With HSE, we obtain for TlCaTeI (space group #160) a calculated smallest direct gap of 2.98 eV, a calculated band gap with SOC of 2.16 eV and a calculated lowest direct bandgap including spin-orbit interaction of 2.66 eV. Calculations on Au<sub>2</sub>Ga<sub>2</sub>Se<sub>3</sub>S (space group #5) with HSE yield a calculated smallest direct gap of 2.36 eV, a calculated band gap with SOC of 2.15 eV and a calculated lowest direct bandgap including spin-orbit interaction of 2.31 eV.